When Nb4W (I4/m) is calculated with GGA-PBEsol, the calculated E_g is 0.00 eV.
We ran GGA-PBEsol on MgAs2O6 (P-31m) and found that its calculated direct band gap is 2.945 eV.